{"formula": "MgZnO2", "sg": "P4/mmm", "case": "-3% biaxial strain in the (001) plane", "xc": "rigid-ion Morse (force field)", "total energy per atom referenced to zero strain [meV per atom]": 20.32, "⟨σ_∥⟩ (tension positive) [GPa]": -12.65}